SrNb2O4 (space group Pbcm) was studied in r2SCAN, where its highest principal lattice thermal conductivity (LTC) at 300 K from an r2SCAN phonon BTE calculation equals 28.96 W/(m K).